DFT results

crystal & symmetry & case & functional & remark & result & measured \\
\hline
Ag1 Cd2 Ga1 Se4 & Pm & - & MS-PBEl & - & volume 27.7 Å³/atom & - \\
LaRuGeSi & P21/m & - & r2SCAN meta-GGA & - & density of states within about 0.2 eV of the Fermi level 0.374 states/eV per atom; shear modulus (Hill average) 59.95 GPa; Young's modulus (Hill average) 154.0 GPa; Poisson's ratio (Hill average) 0.284; longitudinal speed of sound in a polycrystal 5.265 km/s; transverse speed of sound in a polycrystal 2.890 km/s & - \\
Fe1 Ir1 Nb1 Ni1 & Pmmm & biaxial ε$_∥$ = -4.5%, (001) plane & PBEsol+SOC & - & net magnetic moment 0.27 μB/atom & - \\
Fe1 Si1 Zr1 & P4/nmm & - & HISS & - & elastic constant C33 244.6 GPa; elastic constant C44 79.03 GPa; Poisson's ratio (Hill average) 0.224; longitudinal speed of sound in a polycrystal 6.803 km/s; transverse speed of sound in a polycrystal 4.059 km/s; elastic Debye temperature 540.8 K & - \\
In5 Rh1 Sc1 & P4/mmm & - & PET-MAD-S 1.6 (machine-learned potential) & - & elastic constant C44 25.48 GPa; Poisson's ratio (Hill average) 0.324; longitudinal speed of sound in a polycrystal 3.728 km/s; transverse speed of sound in a polycrystal 1.901 km/s; elastic Debye temperature 226.9 K & - \\
In2 Se1 & C2/m & under 4 GPa pressure & DFT (PBEsol) & - & volume 23.8 Å³/atom & - \\
Ag1 Ni1 & P4/mmm & - & SevenNet-l3i5 (machine-learned potential) & without LO-TO splitting & highest zone-center phonon frequency 240 cm-1 & - \\
O7 Y2 Zr2 & C2/m & - & optPBE-vdW & - & mean electron effective mass 0.52 m_e & - \\
Co2 Pt5 Zr1 & I4/mmm & AFM stacking of FM (001) layers & DFT (PBEsol) & - & density of states within about 0.4 eV of the Fermi level 0.949 states/eV per atom; largest spin moment on one atom 1.907 μB; energy relative to the ferromagnetic start 9.55 meV per Co atom & - \\
In6AlP7 & R3m & - & PBEsol+D3(BJ) & doubtful: it includes the strain energy of another functional's geometry & formation energy -0.17 eV/atom & - \\
Hg3 Se4 Sn1 & I$\bar{4}$2m & +2% axial strain in the [100] direction & r2SCAN meta-GGA & - & energy relative to the unstrained cell 0.383 meV/atom; uniaxial stress, positive in tension 0.233 GPa & - \\
C3 Ge1 Si2 & Cm & biaxial ε$_∥$ = -1.6%, (100) plane & PET-MAD-S 1.6 (machine-learned potential) & - & energy relative to the unstrained cell 9.610 meV/atom; mean in-plane stress, positive in tension -9.214 GPa & - \\
Nb4InAlC2 & P-6m2 & on the lattice of V4InAlC2 & r2SCAN meta-GGA & - & mean distance to the nearest neighbour 2.248 Å; mean distance from the Nb site to its 3 nearest neighbours 2.093 Å & - \\
chalcopyrite AgGaTe$_2$ & - & biaxial ε$_∥$ = +1%, (001) plane & r2SCAN0 & - & calculated smallest direct gap 1.990 eV & unstrained AgGaTe2 (chalcopyrite, I-42d): band gap 1.32 eV (298 K, direct) \\
Ca2 Ge3 In1 Ir4 & P$\bar{4}$m2 & - & HSE06 hybrid DFT & - & formation energy -0.64 eV/atom & - \\
Ga2BiSb & P-4m2 & P-4m2 order with 33% unlike pairs & r2SCAN meta-GGA & - & volume 30.4 Å³/atom & - \\